Simulation summary

r²SCAN on r²SCAN+rVV10 geometries predicts that a surface Zn atom (bonded to 2 F and 2 O, and to O of the adsorbate; 1.0 Å below the adsorbate-free surface's top heavy atom) beside reacted hexafluoroacetylacetone (enol) (split into C5HF6O2 (on Zn) and H (on O)) on fluorinated wurtzite-phase ZnO(10-10) carrying 11.9 F/nm² (at a coverage of 0.75/nm²) (remark: the surface is metastable, as it has a lower form; other products may be lower) has a Q_Bader of Zn (ground state) of 1.43 e and a Q_Bader of Zn (final state, incl. core-hole charge) of 2.02 e.